When Al diffusion along the coincidence interface of Cu(111) with C-terminated 3C-SiC(-1-1-1) (matched at 13:9 surface cells, rotated by 13.9°, SiC strained by -1.4% and -1.4%) is calculated with DFT-PBEsol (remark: the same calculation in r2SCAN missed its lab check; an idealized interface), the E_m of the Al–vacancy complex on Cu sites, ∥ [-101] is 0.78 eV and the E_m of the Al–vacancy complex on Cu sites, ∥ [1-21] is 0.78 eV.